DFT results

1. Ni6Au3ZnCu2 (C2/m): mBEEF (remark: doubtful: it includes the strain energy of another functional's geometry) formation energy 0.0 eV per atom